Simulation summary

Calculations on Ta4Pd (Fmmm) with r2SCAN yield a lowest zone-center optical phonon frequency (negative if imaginary) of 43.77 cm^-1.

Calculations on monoclinic Ti2Pt3 (C2/m) with r²SCAN+D3(BJ) (remark: doubtful: it includes the strain energy of another functional's geometry) yield a formation enthalpy of -0.99 eV per atom.

With r2SCAN, we obtain for trigonal NiCu3Mg2 (P-3m1) an average DOS within approximately ±0.2 eV of the Fermi level of 0.506 states/eV per atom.

With SevenNet-0 (machine-learned potential), we obtain for Ba5MgS6 (C2/m) a formation enthalpy of -1.93 eV per atom.

With r2SCAN, we obtain for InN (F-43m) a longitudinal acoustic velocity (polycrystalline average) of 5.588 km/s, a v_t (polycrystal) of 2.849 km/s and a θ_D from the mean sound velocity of 379.8 K. When InN (wurtzite, P63mc) is measured, the Debye temperature is 660 K (calorimetric, calorimetry).

Calculations on monoclinic Cu10AgAu (C2/m) with r2SCAN yield a cell volume per atom of 12.5 Å³ per atom.

Calculations on orthorhombic ScGa2AlN4 (Pmm2) with PBEsol yield a formation enthalpy of -1.02 eV per atom.

Calculations on tetragonal Al3AsSb2 (I-4m2) (+1.5% axial strain in the [001] direction) with PBEsol yield a lowest zone-center optical phonon frequency (negative if imaginary) of 59.14 cm^-1, an average κ_L at 300 K of 28.24 W/m-K, a κ_ph(300 K) perpendicular to the c axis of 30.61 W/m-K and an orientation-averaged phonon thermal conductivity at 300 K for isotopically pure material of 28.74 W/m-K.

Calculations on YHfP2 (R-3m) with rMS-RPBEl yield a cell volume per atom of 20.1 Å³ per atom.

Calculations on rhombohedral P4Te3 (R-3m) with HSE06 (remark: doubtful: it relaxed to a cell whose proportions differ from the given one's by over 8%) yield an average DOS within approximately ±0.2 eV of the Fermi level of 0.109 states/eV per atom.

With Tersoff (force field), we obtain for 15R-SiC (-0.8% axial strain in the [11-20] direction) a lowest zone-center optical phonon frequency (negative if imaginary) of 177.8 cm^-1.

With HSE06, we obtain for Ru2Cu2Co (Immm) (remark: doubtful: it relaxed to a cell whose proportions differ from the given one's by over 8%) a magnetic moment per atom of 1.25 μB per atom.

With r2SCAN, we obtain for tetragonal BeCdO2 (I-42d) a lattice constant a of 4.665 Å, a c of 7.678 Å, a density ρ of 6.098 g/cm3, a nearest-neighbor distance averaged over all atoms of 1.804 Å, a shortest Cd–neighbor distance in the first coordination shell of 2.227 Å and a longest Cd–neighbour distance in the first coordination sphere of 2.227 Å.

With r2SCAN, we obtain for cubic VMnAl2 (F-43m) ([110] axis strained by -3%, remaining dimensions unchanged) a lowest zone-center optical phonon frequency (negative if imaginary) of 226.8 cm^-1.

Calculations on hexagonal Sc3AlN (P63/mmc) with HSE12 (remark: without LO-TO splitting) yield a highest optical phonon frequency at Γ of 724 cm^-1.

Calculations on monoclinic K2YBiSeS3 (Pm) with PBEsol yield an arithmetic mean of the Voigt and Reuss shear moduli of 25.68 GPa, a modulus of elasticity (Hill average) of 64.03 GPa, a frequency of the highest optical mode at Γ in the computed cell of 249.3 cm^-1, an enthalpy of mixing ΔH_mix from the P2/m end members K2YBiS4 and K2YBiSe4 of 7.415 meV atom⁻¹, a Poisson's ratio (Voigt–Reuss–Hill average) of 0.247 and a longitudinal acoustic velocity (polycrystalline average) of 4.214 km/s.

With GW (G0W0 from r²SCAN), we obtain for Mg2TaN3 (Cmc21) a theoretical direct gap E_g,dir of 4.695 eV.

Calculations on rhombohedral Cd3Mg2Se2Te3 (R3m) with HISS yield a m_e* of 0.16 m0.

Calculations on cubic Mg3HgTe4 (P-43m) with BLYP yield a theoretical energy gap of 0.95 eV.

Calculations on tetragonal WSiO4 (I41md) with SOGGA yield a formation enthalpy of -2.16 eV per atom.

With LDA, we obtain for VP2 (C2/m) (remark: doubtful: it includes the strain energy of another functional's geometry) a formation enthalpy of -0.74 eV per atom.

With r2SCAN, we obtain for orthorhombic Cu2HgSnSe2Te2 (Fmm2) (-1% axial strain in the [010] direction) (remark: without LO-TO splitting) a highest optical phonon frequency at Γ of 210 cm^-1.

With rVV10, we obtain for trigonal PtSSe (P3m1) (at a pressure of 2 GPa) (remark: without LO-TO splitting) a highest optical phonon frequency at Γ of 306 cm^-1.

Calculations on orthorhombic K2Li2TiSe4 (C222) (constrained to the K2Li2TiTe4 lattice) with HSE06 yield a theoretical energy gap of 3.05 eV.

Calculations on cubic CsRb2As (Fm-3m) with PET-OMat-S (machine-learned potential) yield an arithmetic mean of the Voigt and Reuss shear moduli of 5.32 GPa, a modulus of elasticity (Hill average) of 13.91 GPa, an elastic stiffness c11 of 16.50 GPa, an elastic stiffness c12 of 9.82 GPa, an elastic stiffness c44 of 7.27 GPa and a Poisson's ratio (Voigt–Reuss–Hill average) of 0.307.

Calculations on Sr3Al2O6 (I4/mmm) (+1.6% biaxial strain in the (001) plane, other dimensions held) with PBEsol yield a theoretical energy gap of 1.98 eV. In experiments on unstrained Sr3Al2O6 (Pa-3), the band gap is 6.3 eV.

Calculations on tetragonal Rb5AuI4 (I4/mmm) (ε_biax = +1% in the (001) plane) with r2SCAN (remark: without LO-TO splitting) yield a highest optical phonon frequency at Γ of 92 cm^-1.

With PET-MAD-S 1.6 (machine-learned potential), we obtain for tetragonal Hg8SeTe7 (P-42m) an elastic stiffness c44 of 18.48 GPa, a Poisson's ratio (Voigt–Reuss–Hill average) of 0.371, a longitudinal acoustic velocity (polycrystalline average) of 2.648 km/s, a v_t (polycrystal) of 1.198 km/s and a θ_D from the mean sound velocity of 123.2 K.

Calculations on orthorhombic PdSi ([001] axis strained by -3.6%, remaining dimensions unchanged) with r2SCAN yield an average DOS within approximately ±0.2 eV of the Fermi level of 0.259 states/eV per atom, an energy relative to the unstrained structure of 16.27 meV atom⁻¹ and an axial stress under uniaxial loading (tensile positive) of -10.09 GPa.

Calculations on HoCo3B2 (P6/mmm) with HSE06 (remark: doubtful: the cells may be in different spin or electronic states, so their differences needn't come from the stated change) yield an average DOS within approximately ±0.2 eV of the Fermi level of 0.690 states/eV per atom, a spin polarisation of the electronic states near the Fermi level of -73.42 % and a maximum spin magnetic moment on a single atom of 3.714 μB. When HoCo3B2 (phase not stated) is measured, the ordered moment is 5.08 μB (for Ho, 4.5 K, neutron diffraction).

Calculations on trigonal CsHgBiF6 (P3) with G0W0+BSE yield a binding energy E_b of the lowest-energy direct exciton of 1.693 eV, an optical gap (lowest bright exciton) of 4.995 eV and a refractive index at 589 nm including excitonic effects of 1.775.

Calculations on tetragonal GaAlBi2 (I-42d) with PET-OMat-S (machine-learned potential) yield a bulk modulus B of 35 GPa.